Simulation summary

crystal, symmetry, system, theory, remark, result, lab value
AgCdInSe3, Cm, -, r2SCAN with spin–orbit coupling, "The undoped crystal's own electrons and holes change the coefficient by 10 μV/K or more up to 10¹⁸ per cm³ at 300 K, up to 10¹⁹ at 600 K and up to 10²⁰ at 900 K, and the second set's often at heavier doping and lower temperature too. Those values, of which some even have their sign reversed, hang on the gap, and on giving electrons and holes the same relaxation time. r2SCAN usually makes a gap too narrow. HSE06 gives these bands a gap of 0.71 eV", S_undoped(300 K) -210 uV/K; S_undoped(600 K) -109 uV/K; S_undoped(900 K) -84 uV/K, -
TiGeTe4, Cmc21, -, r2SCAN and r2SCAN+rVV10, -, max. polar LO freq. 272 1/cm, -
CoSn2O5, Cmcm, -, DFT-HSE06, -, ε∞ 3.72; index of refraction 1.93; birefringence Δn 0.062; sub-bandgap reflectance 0.101; electronic polarizability 11.9 Å³ per formula unit, -
t-Te, -, -, r2SCAN+rVV10, -, formation enthalpy 0.00 eV per atom, "Te (amorphous): formation enthalpy = 0.117 eV/atom (298 K, relative to crystalline Te)"
CsAuO, I4/mmm, calculated at 300 K, r2SCAN+rVV10, -, κ_lat 1.5 W/(m·K); phonon thermal conductivity of the isotopically pure crystal 1.5 W/(m·K); lattice thermal conductivity κL for 100 nm grains 1.2 W/(m·K); thermal diffusivity due to phonons 1.1 mm²/s; isochoric heat capacity per unit volume 1.42 MJ/(m³ K); heat-capacity-weighted anharmonic linewidth-to-frequency ratio in percent 2.5, -
Ge2O3, R-3, -, r2SCAN+rVV10, -, F_vib(50 K) 71 meV atom⁻¹; F_vib(100 K) 70 meV atom⁻¹; F_vib(200 K) 62 meV atom⁻¹; F_vib(298 K) 48 meV atom⁻¹; F_vib(600 K) -32 meV atom⁻¹; F_vib(1000 K) -193 meV atom⁻¹, -
Cu2GeO3, Imm2, electron carriers, r2SCAN with spin–orbit coupling, "The undoped crystal's own electrons and holes change the coefficient by 10 μV/K or more up to 10¹⁹ per cm³ at 300 K, up to 10²⁰ at 600 K and up to 10²⁰ at 900 K, and the second set's often at heavier doping and lower temperature too. Those values hang on the gap, and on giving electrons and holes the same relaxation time. r2SCAN can close a real gap. HSE06 gives these bands a gap of 1.30 eV", (PF/τ)_max (300 K) 1.9 ×10¹⁰ W/(m K² s); (PF/τ)_max (600 K) 5.9 ×10¹⁰ W/(m K² s); (PF/τ)_max (900 K) 11 ×10¹⁰ W/(m K² s), -
Sr2BiAlS5, Cmc21, -, DFT-r2SCAN, signs depend on the cell's orientation, bare electronic contribution to r51 0.02 pm/V; bare electronic contribution to r23 -0.68 pm/V; bare electronic contribution to r33 -0.33 pm/V; bare electronic contribution to r13 0.02 pm/V; bare electronic contribution to r42 -0.72 pm/V, -
Li2In2SiS6, Cc, p-type transport, HSE06 with spin–orbit coupling, -, Seebeck coefficient S at T = 900 K and doping concentration 1e+18 cm⁻³ 753 uV/K; Seebeck coefficient S at T = 900 K and doping concentration 1e+19 cm⁻³ 555 uV/K; Seebeck coefficient S at T = 900 K and doping concentration 1e+20 cm⁻³ 358 uV/K; Seebeck coefficient S at T = 900 K and doping concentration 1e+21 cm⁻³ 173 uV/K, -
Ag2HgGeTe4, I-4, -, HSE06 with spin–orbit coupling, -, ni at room temperature 2.9e+15 per cm³; ni at 600 K 2.4e+17 per cm³; ni at 900 K 1.8e+18 per cm³, -
CuMnVS4, Imma, at 600 K, DFT-r2SCAN, "metallic, and in good metals electrons carry most of the heat; the lattice part leaves out scattering by electrons, so may be too high", κ_lat 3.3 W/(m·K); phonon thermal conductivity of the isotopically pure crystal 3.3 W/(m·K); lattice thermal conductivity κL for 100 nm grains 2.1 W/(m·K); thermal diffusivity due to phonons 1.4 mm²/s; isochoric heat capacity per unit volume 2.35 MJ/(m³ K); heat-capacity-weighted anharmonic linewidth-to-frequency ratio in percent 4.8, -
Ga2Se5, I4/m, p-type transport, HSE06 with spin–orbit coupling, -, Seebeck coefficient S at T = 600 K and doping concentration 1e+18 cm⁻³ 731 uV/K; Seebeck coefficient S at T = 600 K and doping concentration 1e+19 cm⁻³ 532 uV/K; Seebeck coefficient S at T = 600 K and doping concentration 1e+20 cm⁻³ 334 uV/K; Seebeck coefficient S at T = 600 K and doping concentration 1e+21 cm⁻³ 138 uV/K, -